rock-salt scandium monoxide, spin-paired calculation | DFT (r2SCAN) | density: 4.61 g/cm3 | atomisation energy per atom: 6.55 eV/atom | density of states at the Fermi level: 0.453 per eV per atom
CsCuO (space group Cmcm, no. 63) | r2SCAN+rVV10 | density: 4.67 g/cm3 | energy relative to competing phases: -48 meV per atom | atomisation energy per atom: 3.68 eV/atom
CaFeO3 (space group R-3c) | r2SCAN+U | density: 4.46 g/cm3 | energy relative to competing phases: 9 meV per atom | density of states at the Fermi level: 0.11 per eV per atom
Sc2NbSb2 (space group P4/nmm) | r2SCAN+rVV10 | density: 6.23 g/cm3 | atomisation energy per atom: 4.99 eV/atom | density of states at the Fermi level: 0.664 per eV per atom